cubic indium antimonide in F-43m, sheared along [-1-12] on (111), cell otherwise free to relax by DFT-r2SCAN → d(In–Sb) of the most stretched bond at shear strain γ = 17.5% 2.881 Å, d(In–Sb) of the most stretched bond at shear strain γ = 21% 2.902 Å, d(In–Sb) of the most stretched bond at shear strain γ = 24.5% 2.927 Å, d(In–Sb) of the most stretched bond at shear strain γ = 28% 2.958 Å, d(In–Sb) of the most stretched bond at shear strain γ = 31.5% 2.994 Å, d(In–Sb) of the most stretched bond at shear strain γ = 35% 3.024 Å